DFT results

Compound  System  Functional  Remark  Result
clean cobalt (0001) surface  ordered monolayer of the amine C4H11N (R-NH2 → RNH2*, R = butyl), 4.76 molecules per nm², 1 per cell  BEEF-vdW on rev-vdW-DF2 geometries  this kind of calculation missed its lab check; such changes were mostly too negative  change in work function on coating -2.87 eV
bare Ir(111)  ordered monolayer of the thiol C4H10S (R-SH → RS* + ½ H2, R = butyl), 3.93 molecules per nm², 1 per cell  rev-vdW-DF2  this kind of calculation missed its lab check; such changes were mostly too negative  change in work function on coating -1.99 eV
clean molybdenum (110) surface  ordered monolayer of the alcohol C12H26O (R-OH → RO* + ½ H2, R = dodecyl), 4.77 molecules per nm², 1 per cell  optB88-vdW on rev-vdW-DF2 geometries  this kind of calculation missed its lab check; such changes were mostly too negative; noisy by about 0.05 eV  change in work function on coating -2.12 eV
clean (001) surface of monoclinic HfO2  ordered monolayer of the amine C4H11N (R-NH2 → RNH2*, R = butyl), 3.79 molecules per nm², 1 per cell  r2SCAN+rVV10 on rev-vdW-DF2 geometries  this kind of calculation missed its lab check; such changes were mostly too negative  change in work function on coating (the step in the vacuum level, with no band bending) -2.54 eV
clean copper (100) surface  ordered monolayer of the phosphonic acid C8H19O3P (R-PO(OH)2 → RPO3* + H2, R = octyl), 4.51 molecules per nm², 2 per cell  BEEF-vdW on rev-vdW-DF2 geometries  this kind of calculation missed its lab check; such changes were mostly too negative  change in work function on coating 0.21 eV
pristine α-Al2O3(0001)  ordered monolayer of the sulfonic acid C10H5F17O3S (R-SO3H → RSO3* + H*, R = 1H,1H,2H,2H-perfluorodecyl, H* on a surface anion), 3.41 molecules per nm², 2 per cell  BEEF-vdW on rev-vdW-DF2 geometries  this kind of calculation missed its lab check; such changes were mostly too negative  change in work function on coating (the step in the vacuum level, with no band bending) 1.01 eV
bare (100)-oriented TiN surface  ordered monolayer of the thiol C4H10S (R-SH → RS* + ½ H2, R = butyl), 4.48 molecules per nm², 2 per cell  BEEF-vdW on rev-vdW-DF2 geometries  this kind of calculation missed its lab check; such changes were mostly too negative  change in work function on coating 1.01 eV
α-cristobalite SiO2(101) surface with 4.9 single silanol groups per nm²  ordered monolayer of the silanetriol C6H3F5O3Si (O-H* + R-Si(OH)3 → O-Si(OH)2R* + H2O, R = pentafluorophenyl), 2.45 molecules per nm², 1 per cell  rev-vdW-DF2  this kind of calculation missed its lab check; such changes were mostly too negative; the silanes aren't cross-linked  change in work function on coating (the step in the vacuum level, with no band bending) 0.63 eV
clean gold (111) surface  ordered monolayer of the carboxylic acid C9H18O2 (R-COOH → RCOO* + ½ H2, R = octyl), 4.58 molecules per nm², 1 per cell  optB88-vdW on rev-vdW-DF2 geometries  this kind of calculation missed its lab check; such changes were mostly too negative; noisy by about 0.05 eV; without the herringbone reconstruction  change in work function on coating -0.84 eV
pristine anatase TiO2(101)  ordered monolayer of the alcohol C4H10O (R-OH → RO* + H*, R = butyl, H* on a surface anion), 5.17 molecules per nm², 2 per cell  rev-vdW-DF2  this kind of calculation missed its lab check; such changes were mostly too negative; protons moved, so the layer isn't quite the equation's product  change in work function on coating (the step in the vacuum level, with no band bending) -2.14 eV
bare (111)-oriented Cu2O surface  ordered monolayer of the thiol C6H5F9S (R-SH → RS* + H*, R = 1H,1H,2H,2H-perfluorohexyl, H* on a surface anion), 1.61 molecules per nm², 1 per cell  r2SCAN+rVV10 on rev-vdW-DF2 geometries  this kind of calculation missed its lab check; such changes were mostly too negative; a non-stoichiometric surface may be more stable; includes a rearrangement of the surface  change in work function on coating (the step in the vacuum level, with no band bending) -1.08 eV
bare W(110)  ordered monolayer of the thiol C7H8S (R-SH → RS* + ½ H2, R = benzyl), 4.04 molecules per nm², 2 per cell  rev-vdW-DF2  this kind of calculation missed its lab check; such changes were mostly too negative  change in work function on coating -1.57 eV
clean silver (111) surface  ordered monolayer of the phosphonic acid C12H27O3P (R-PO(OH)2 → RPO3H* + ½ H2, R = dodecyl), 3.97 molecules per nm², 2 per cell  optB88-vdW on rev-vdW-DF2 geometries  this kind of calculation missed its lab check; such changes were mostly too negative; noisy by about 0.05 eV  change in work function on coating -0.57 eV
clean tantalum (110) surface  ordered monolayer of the thiol C6H6S (R-SH → RS* + ½ H2, R = phenyl), 5.21 molecules per nm², 2 per cell  BEEF-vdW on rev-vdW-DF2 geometries  this kind of calculation missed its lab check; such changes were mostly too negative  change in work function on coating -2.12 eV